DFT results

r2SCAN on r2SCAN+rVV10 geometries predicts that an N atom (bonded to 2 C and Hf; one of 2 alike) of intact adsorbed Hf(NEtMe)4 on hydroxyl-covered monoclinic ZrO2(-111) with a bridging OH density of 4.5 × 10¹⁴ cm⁻² (coverage 0.75 × 10¹⁴ cm⁻²) (remark: at best metastable, as a reacted form is lower; a bond of the surface opens) has a ground-state Bader charge of N of -1.28 e, a Bader charge of N with the core hole (hole charge included) of -1.20 e, an adsorbate Bader electron gain in the core-hole state (overstates charge transfer) of 0.19 and a range of initial-state N 1s core-level shifts among like atoms (max − min) of 0.07 eV.
r2SCAN on r2SCAN+rVV10 geometries gives an N atom (in C2H6N; bonded to 2 C, and to 2 Ta of the surface) of the adsorbed product of the step Ti(NMe2)4 → Ti(NMe2)3* + NMe2* on bare Ta(110) (coverage 0.81 per nm²) (remark: the product may have lower forms) a ground-state Bader charge of N of -1.30 e, a Bader charge of N with the core hole (hole charge included) of -1.23 e and an adsorbate Bader electron gain in the core-hole state (overstates charge transfer) of 0.55.
r2SCAN on r2SCAN+rVV10 geometries gives an N atom (in C12H30N4W; bonded to C and W, and to Hf of the surface) of reacted W(NtBu)2(NMe2)2 (turned into C12H31N4OW (with OH from the slab, on Hf and O)) on hydroxylated (-111) surface of monoclinic HfO2 with 2.3 terminal and 2.3 bridging OH groups per nm² (coverage 0.57 × 10¹⁴ cm⁻²) (remark: other products may be lower) a ground-state Bader charge of N of -1.24 e, a Bader charge of N with the core hole (hole charge included) of -1.17 e and an adsorbate Bader electron gain in the core-hole state (overstates charge transfer) of 0.27.
r2SCAN on r2SCAN+rVV10 geometries predicts that an N atom (in a molecule with no bond to the surface; bonded to 2 C and Si; accepting an H bond from O; one of 3 alike) of intact adsorbed SiH(NMe2)3 on hydroxylated α-Al2O3(0001), with 15.3 bridging OH per nm² (coverage 0.73 per nm²) has a ground-state Bader charge of N of -1.52 e, a Bader charge of N with the core hole (hole charge included) of -1.32 e, an adsorbate Bader electron gain in the core-hole state (overstates charge transfer) of 0.08 and a range of initial-state N 1s core-level shifts among like atoms (max − min) of 0.09 eV.